crystal; symmetry; system; functional; result
LuBiO4; C2/c; (010) surface, 5.5 Å film; hybrid DFT (HSE06); "average nearest-neighbour interatomic distance 2.017 angstrom; distance between the top and bottom atomic planes of the slab 4.747 angstrom; shortest interatomic distance 1.984 angstrom"
platinum disulfide(001) surface; Fd-3m, #227; film 7.5 angstroms in thickness; DFT (r2SCAN); "average nearest-neighbour interatomic distance 2.332 angstrom; distance between the top and bottom atomic planes of the slab 4.868 angstrom; shortest interatomic distance 2.290 angstrom"
ordered Nb2CSi0.5Ge0.5(11-20) surface; P-6m2, #187; film 8.0 angstroms in thickness; DFT (r2SCAN); "average nearest-neighbour interatomic distance 2.250 angstrom; distance between the top and bottom atomic planes of the slab 6.686 angstrom; shortest interatomic distance 2.070 angstrom"
ScHfAg(001) surface; Pnma, #62; film 12.1 angstroms in thickness; DFT (r2SCAN); "average nearest-neighbour interatomic distance 2.946 angstrom; distance between the top and bottom atomic planes of the slab 10.01 angstrom; shortest interatomic distance 2.915 angstrom"
La2Rh2Pd(101) surface; P4/mbm, #127; film 3.4 angstroms in thickness; DFT (r2SCAN); "average nearest-neighbour interatomic distance 2.407 angstrom; distance between the top and bottom atomic planes of the slab 2.923 angstrom; shortest interatomic distance 2.301 angstrom"
ordered MgIn0.75Ga0.25(110) surface; P4/mmm, #123; film 9.1 angstroms in thickness; DFT (r2SCAN); "average nearest-neighbour interatomic distance 3.049 angstrom; distance between the top and bottom atomic planes of the slab 7.092 angstrom; shortest interatomic distance 2.880 angstrom"
HfFeRhAl; F-43m; (110) surface, 10.8 Å film; DFT-PBEsol; "average nearest-neighbour interatomic distance 2.592 angstrom; distance between the top and bottom atomic planes of the slab 8.729 angstrom; shortest interatomic distance 2.535 angstrom"
A15 tungsten(311) surface; -; film 5.1 angstroms in thickness; DFT (r2SCAN); "average nearest-neighbour interatomic distance 2.566 angstrom; distance between the top and bottom atomic planes of the slab 4.691 angstrom; shortest interatomic distance 2.450 angstrom"
WMo2Se3Te3; Cm, #8; two-dimensional structure, 2-layer-thick film; HSE06+D3; "average nearest-neighbour interatomic distance 2.572 angstrom; thickness t measured between outermost atomic centres 10.77 angstrom; mean interlayer d-spacing 6.977 angstrom"
HgGeS; -; thin film exposing the (11-20) face, thickness ≈ 9 Å, Pb substituted for the outermost Ge; DFT-PBEsol; "average nearest-neighbour interatomic distance 2.541 angstrom; thickness t measured between outermost atomic centres 7.886 angstrom; distance from a substituted site to the nearest host atom in the film 2.634 angstrom"
CaPtAs; P-6m2; (11-20) surface, 6.3 Å film; DFT (r2SCAN); "average nearest-neighbour interatomic distance 2.618 angstrom; distance between the top and bottom atomic planes of the slab 4.507 angstrom; shortest interatomic distance 2.383 angstrom"
Nb2Ni7(001) surface; C2/m, #12; film 5.9 angstroms in thickness; DFT (r2SCAN); "average nearest-neighbour interatomic distance 2.428 angstrom; distance between the top and bottom atomic planes of the slab 4.047 angstrom; shortest interatomic distance 2.269 angstrom"
MgRhCuSn(110) surface; F-43m, #216; film 11.1 angstroms in thickness; DFT (r2SCAN); "average nearest-neighbour interatomic distance 2.659 angstrom; distance between the top and bottom atomic planes of the slab 9.270 angstrom; shortest interatomic distance 2.570 angstrom"
ordered Mg0.5Zn0.5Se(010) surface; Pmc2_1, #26; film 7.1 angstroms in thickness; hybrid DFT (HSE06); "average nearest-neighbour interatomic distance 2.473 angstrom; distance between the top and bottom atomic planes of the slab 5.178 angstrom; shortest interatomic distance 2.452 angstrom"
MgCd2O3(010) surface; Cc, #9; film 10.4 angstroms in thickness; hybrid DFT (HSE06); "average nearest-neighbour interatomic distance 2.001 angstrom; distance between the top and bottom atomic planes of the slab 8.842 angstrom; shortest interatomic distance 1.871 angstrom"
ScZnIn(10-10) surface; P-62m, #189; film 13.1 angstroms in thickness; DFT (r2SCAN); "average nearest-neighbour interatomic distance 2.804 angstrom; distance between the top and bottom atomic planes of the slab 11.45 angstrom; shortest interatomic distance 2.715 angstrom"
SrCrNiP2(100) surface; I-4m2, #119; film 11.4 angstroms in thickness; DFT-PBEsol; "average nearest-neighbour interatomic distance 2.392 angstrom; distance between the top and bottom atomic planes of the slab 9.651 angstrom; shortest interatomic distance 2.139 angstrom"
Na2TiTeO6(11-20) surface; R-3, #148; film 5.4 angstroms in thickness; hybrid DFT (HSE06); "average nearest-neighbour interatomic distance 1.911 angstrom; distance between the top and bottom atomic planes of the slab 4.733 angstrom; shortest interatomic distance 1.673 angstrom"
NaBaAgSnSe4(100) surface; I-4, #82; film 11.1 angstroms in thickness; hybrid DFT (HSE06); "average nearest-neighbour interatomic distance 2.682 angstrom; distance between the top and bottom atomic planes of the slab 10.64 angstrom; shortest interatomic distance 2.487 angstrom"
Sc3HfSn2C2(11-20) surface; P3m1, #156; film 5.0 angstroms in thickness; DFT (r2SCAN); "average nearest-neighbour interatomic distance 2.373 angstrom; distance between the top and bottom atomic planes of the slab 3.234 angstrom; shortest interatomic distance 2.110 angstrom"
Y3ScIn4; -; thin film exposing the (110) face, thickness ≈ 10 Å, Al substituted for the outermost In; DFT-PBEsol; "average nearest-neighbour interatomic distance 3.092 angstrom; thickness t measured between outermost atomic centres 7.894 angstrom; distance from a substituted site to the nearest host atom in the film 2.980 angstrom"
Y2Cu2Ga(110) surface; Cmmm, #65; film 11.6 angstroms in thickness; DFT (r2SCAN); "average nearest-neighbour interatomic distance 2.653 angstrom; distance between the top and bottom atomic planes of the slab 10.27 angstrom; shortest interatomic distance 2.462 angstrom"
Mg3YSc3; P63/m; (0001) surface, 13.1 Å film; DFT (r2SCAN); "average nearest-neighbour interatomic distance 3.193 angstrom; distance between the top and bottom atomic planes of the slab 10.77 angstrom; shortest interatomic distance 3.150 angstrom"
wurtzite cadmium telluride(10-10) surface; P6_3mc, #186; film 7.9 angstroms in thickness; DFT (r2SCAN); "average nearest-neighbour interatomic distance 2.769 angstrom; distance between the top and bottom atomic planes of the slab 5.913 angstrom; shortest interatomic distance 2.724 angstrom"